Computed values

Compound; Case; Theory; Remark; Result
SiF4 + SiF2 → SiF3SiF3 (insertion, gas phase); -; r2SCAN-D4//ωB97X-D3(BJ); the same calculation in ωB97M-V missed its lab check on activation energies; 298 K activation enthalpy for the singlet channel measured from the separated-reactant asymptote 57.8 kJ mol⁻¹
ligand redistribution Mo(CH3)3Cl2(g) + Al(CH3)3(g) → Mo(CH3)4Cl(g) + Al(CH3)2Cl(g); -; PBE0-D3(BJ)//ωB97X-D3(BJ); "not checked against measurements; a lower saddle may exist"; ΔH‡(298 K) relative to separated reactants on the doublet surface -12.8 kJ mol⁻¹
reaction of Hf(CH3O)4 with PH3 to form Hf(CH3O)3(PH2) and CH3OH in the gas phase; -; PBE0-D3(BJ)//ωB97X-D3(BJ); "the same calculation in ωB97M-V missed its lab check on activation energies; the saddle lies below the separated products"; 298 K activation enthalpy for the singlet channel measured from the separated-reactant asymptote 87.4 kJ mol⁻¹
gas-phase CH3OH activation by Ir(CH2CHCH2)(CO)2 through oxidative addition to yield IrH(CH2CHCH2)(CH3O)(CO)2; -; r2SCAN-D4//ωB97X-D3(BJ); the same calculation in ωB97M-V missed its lab check on activation energies; 298 K activation enthalpy for the singlet channel measured from the separated-reactant asymptote 108.0 kJ mol⁻¹
reaction of Hf(OH)2I2 with H2O to form Hf(OH)3I and HI in the gas phase; -; CCSD(T)//ωB97X-D3(BJ); "the same calculation in ωB97M-V missed its lab check on activation energies; its basis overbinds saddles with such heavy atoms, so the barrier is probably too low"; 298 K activation enthalpy for the singlet channel measured from the separated-reactant asymptote 20.6 kJ mol⁻¹
gas-phase protonolysis AlH(CH3)2 + CH3C(O)OH → AlH(CH3C(O)O)(CH3) + CH4; -; CCSD(T)//ωB97X-D3(BJ); the same calculation in ωB97M-V missed its lab check on activation energies; 298 K activation enthalpy for the singlet channel measured from the separated-reactant asymptote -80.3 kJ mol⁻¹
gas-phase silylation Sc(Me-amd)Cp2 + SiH4 → Sc(SiH3)Cp2 + HMe-amd; HMe-amd: N,N'-dimethylacetamidine, Me-amd: N,N'-dimethylacetamidinate; PW6B95-D3(BJ)//ωB97X-D3(BJ); "not checked against measurements; the saddle lies below the separated products"; 298 K activation enthalpy for the singlet channel measured from the separated-reactant asymptote 110.6 kJ mol⁻¹
reaction of MoCl3I with HI to form MoCl2I2 and HCl in the gas phase; -; PBE0-D3(BJ)//ωB97X-D3(BJ); "the same calculation in ωB97M-V missed its lab check on activation energies; part of the path wasn't followed, so the barrier may be higher"; enthalpic barrier at 298 K from infinitely separated reactants along the triplet reaction path 31.9 kJ mol⁻¹
gas-phase ligand exchange Co(tmeda)Cl2 + SiH2I2 → Co(tmeda)ClI + SiH2ClI; tmeda: tetramethylethylenediamine; r2SCAN-D4//ωB97X-D3(BJ); not checked against measurements; Δ‡H at 298 K (quartet path, vs. separated reactants) 42.7 kJ mol⁻¹
vapor-phase conversion of RuCl4 to Ru(CH3CH(CH3)O)Cl3 by protonolysis with CH3CH(CH3)OH (byproduct HCl); -; ωB97M-V//ωB97X-D3(BJ); "this method missed its lab check on activation energies; the saddle lies below the separated products; a ground state's spin is unsure"; 298 K activation enthalpy for the singlet channel measured from the separated-reactant asymptote 0.1 kJ mol⁻¹
the gas-phase protolysis MnCp2 + CH3SH → Mn(CH3S)Cp + CpH; -; ωB97M-V//ωB97X-D3(BJ); "this method missed its lab check on activation energies; the saddle lies below the separated products; a ground state's spin is unsure"; activation enthalpy at 298 K (from separated reactants, sextet path) 26.4 kJ/mol
the gas-phase ligand exchange Al(CH3)2Cl + GeH4 → AlH(CH3)Cl + GeH3CH3; -; PBE0-D3(BJ)//ωB97X-D3(BJ); not checked against measurements; 298 K activation enthalpy for the singlet channel measured from the separated-reactant asymptote 105.7 kJ mol⁻¹
the gas-phase protolysis WO2Cl2 + CH3CH(CH3)OH → WO2(CH3CH(CH3)O)Cl + HCl; -; PW6B95-D3(BJ)//ωB97X-D3(BJ); the same calculation in ωB97M-V missed its lab check on activation energies; 298 K activation enthalpy for the singlet channel measured from the separated-reactant asymptote 12.7 kJ mol⁻¹
gas-phase H2S activation by Ru(CO)4 through oxidative addition to yield RuH(SH)(CO)4; -; PBE0-D3(BJ)//ωB97X-D3(BJ); the same calculation in ωB97M-V missed its lab check on activation energies; 298 K activation enthalpy for the singlet channel measured from the separated-reactant asymptote -33.2 kJ mol⁻¹
gas-phase ligand exchange Cu(acac)2 + Si2H6 → CuH(acac) + CH3C(O)CHC(CH3)OSiH2SiH3; acac: acetylacetonate; r2SCAN-D4//ωB97X-D3(BJ); "not checked against measurements; the saddle lies below the separated products; a lower saddle may exist"; ΔH‡(298 K) relative to separated reactants on the doublet surface 73.8 kJ mol⁻¹
the gas-phase protolysis RhClF5 + HCl → RhCl2F4 + HF; -; r2SCAN-D4//ωB97X-D3(BJ); the same calculation in ωB97M-V missed its lab check on activation energies; Δ‡H at 298 K (quartet path, vs. separated reactants) 22.2 kJ mol⁻¹
gas-phase reaction Hf(CH3O)(MeCp)2(CH3) + HOSiH2OSiH2OH → Hf(OSiH2OSiH2OH)(MeCp)2(CH3) + CH3OH; "path: proton relay through the neighboring OH; second reactant: a molecular model of a pair of neighbouring silanols; surface modeled: silica"; PW6B95-D3(BJ)//ωB97X-D3(BJ); "not checked against measurements; the direct proton transfer may be lower"; 298 K activation enthalpy for the singlet channel measured from the separated-reactant asymptote -11.4 kJ mol⁻¹
gas-phase reaction WO2Cl2 + (CH3)3CNH2 → WO2((CH3)3CNH)Cl + HCl; -; r2SCAN-D4//ωB97X-D3(BJ); the same calculation in ωB97M-V missed its lab check on activation energies; 298 K activation enthalpy for the singlet channel measured from the separated-reactant asymptote 22.5 kJ mol⁻¹
vapor-phase exchange reaction [Sn(N(CH3)2)4] + Al(CH3)3 → [Sn(N(CH3)2)3(CH3)] + [Al(N(CH3)2)(CH3)2]; -; r2SCAN-D4//ωB97X-D3(BJ); not checked against measurements; 298 K activation enthalpy for the singlet channel measured from the separated-reactant asymptote -58.7 kJ mol⁻¹
the gas-phase protolysis Si(CH3)3(N(CH3)2) + CH3CH2OH → Si(CH3)3(OCH2CH3) + HN(CH3)2; -; PW6B95-D3(BJ)//ωB97X-D3(BJ); the same calculation in ωB97M-V missed its lab check on activation energies; 298 K activation enthalpy for the singlet channel measured from the separated-reactant asymptote 75.3 kJ mol⁻¹
reaction of Si(CH3)4 with CH3OH to form Si(CH3)3(OCH3) and CH4 in the gas phase; -; PW6B95-D3(BJ)//ωB97X-D3(BJ); the same calculation in ωB97M-V missed its lab check on activation energies; 298 K activation enthalpy for the singlet channel measured from the separated-reactant asymptote 187.5 kJ mol⁻¹
the gas-phase abstraction SiCl(CH3)3 + OH → SiCl(CH2)(CH3)2 + H2O; -; PW6B95-D3(BJ)//ωB97X-D3(BJ); the same calculation in ωB97M-V missed its lab check on activation energies; ΔH‡(298 K) relative to separated reactants on the doublet surface -9.3 kJ mol⁻¹
reaction of RhCl3 with PH3 to form Rh(PH2)Cl2 and HCl in the gas phase; -; r2SCAN-D4//ωB97X-D3(BJ); "the same calculation in ωB97M-V missed its lab check on activation energies; the saddle lies below the separated products; a ground state's spin is unsure"; enthalpic barrier at 298 K from infinitely separated reactants along the triplet reaction path -88.8 kJ mol⁻¹
homogeneous gas reaction GaF3 + GeH3 → GaF2 + GeH3F (abstraction route); -; PW6B95-D3(BJ)//ωB97X-D3(BJ); the same calculation in ωB97M-V missed its lab check on activation energies; ΔH‡(298 K) relative to separated reactants on the doublet surface -24.1 kJ mol⁻¹